formula & system & theory & remark & result \\
\hline
shorted metal-ferroelectric-metal structure of Pca2_1 ZrO₂(001) with Ta-terminated TaN(111) as top and bottom electrodes & 8 cation planes thick, rock-salt TaN strained to fit the film, abrupt single-domain model, polarization counted from cubic fluorite, at the interface that the polarization points toward & r2SCAN+rVV10 & not checked against measurements; an electrode reconstructed & interfacial O–Ta contact density (O in the film, Ta in the electrode) 11.3 per nm²; minimum distance between O in the film and Ta in the electrode 2.02 Å; mean separation of film O and electrode Ta atoms in contact across the interface 2.13 Å; interfacial Zr–Ta contact density (Zr in the film, Ta in the electrode) 30.0 per nm²; minimum distance between Zr in the film and Ta in the electrode 2.90 Å; mean separation of film Zr and electrode Ta atoms in contact across the interface 3.34 Å \\
polar Pca2_1 Hf₀.₅Zr₀.₅O₂(001) slab between the (110) faces of two tantalum electrodes shorted together & 8 cation planes thick, ordered alloy, bcc Ta strained to fit the film, abrupt single-domain model, polarization counted from cubic fluorite, at the interface that the polarization points away from & r2SCAN+rVV10 & not checked against measurements & interfacial O–Ta contact density (O in the film, Ta in the electrode) 22.7 per nm²; minimum distance between O in the film and Ta in the electrode 2.10 Å; mean separation of film O and electrode Ta atoms in contact across the interface 2.22 Å; interfacial Hf–Ta contact density (Hf in the film, Ta in the electrode) 17.7 per nm²; minimum distance between Hf in the film and Ta in the electrode 2.93 Å; mean separation of film Hf and electrode Ta atoms in contact across the interface 3.65 Å \\
polar Pca2_1 ZrO₂(001) slab between the (110) faces of two tantalum electrodes shorted together & 8 cation planes thick, bcc Ta strained to fit the film, abrupt single-domain model, polarization counted from cubic fluorite, at the interface that the polarization points toward & r2SCAN+rVV10 & not checked against measurements & interfacial O–Ta contact density (O in the film, Ta in the electrode) 10.0 per nm²; minimum distance between O in the film and Ta in the electrode 2.04 Å; mean separation of film O and electrode Ta atoms in contact across the interface 2.15 Å; interfacial Zr–Ta contact density (Zr in the film, Ta in the electrode) 30.0 per nm²; minimum distance between Zr in the film and Ta in the electrode 2.84 Å; mean separation of film Zr and electrode Ta atoms in contact across the interface 3.36 Å \\
polar Pca2_1 HfO₂(001) slab between the (110) faces of two tantalum electrodes shorted together & 8 cation planes thick, bcc Ta strained to fit the film, abrupt single-domain model, polarization counted from cubic fluorite, at the interface that the polarization points away from & r2SCAN+rVV10 & not checked against measurements & interfacial O–Ta contact density (O in the film, Ta in the electrode) 22.9 per nm²; minimum distance between O in the film and Ta in the electrode 2.11 Å; mean separation of film O and electrode Ta atoms in contact across the interface 2.23 Å; interfacial Hf–Ta contact density (Hf in the film, Ta in the electrode) 29.3 per nm²; minimum distance between Hf in the film and Ta in the electrode 2.95 Å; mean separation of film Hf and electrode Ta atoms in contact across the interface 3.54 Å \\
shorted metal-ferroelectric-metal structure of Pca2_1 HfO₂(001) with Ta-terminated TaC(111) as top and bottom electrodes & 8 cation planes thick, rock-salt TaC strained to fit the film, abrupt single-domain model, polarization counted from cubic fluorite, at the interface that the polarization points away from & r2SCAN+rVV10 & not checked against measurements & interfacial O–Ta contact density (O in the film, Ta in the electrode) 22.9 per nm²; minimum distance between O in the film and Ta in the electrode 2.10 Å; mean separation of film O and electrode Ta atoms in contact across the interface 2.23 Å; interfacial Hf–Ta contact density (Hf in the film, Ta in the electrode) 25.5 per nm²; minimum distance between Hf in the film and Ta in the electrode 3.01 Å; mean separation of film Hf and electrode Ta atoms in contact across the interface 3.51 Å \\